tetradymite-type Sb2Te2Se in R-3m; r2SCAN+rVV10; density: 6.18 g/cm³; energy above competing phases: -12 meV/atom; cohesive energy: 2.86 eV/atom
K5NaNi5(P2O7)4 in P1; r2SCAN+U; density: 3.25 g/cm³; energy above competing phases: -4 meV/atom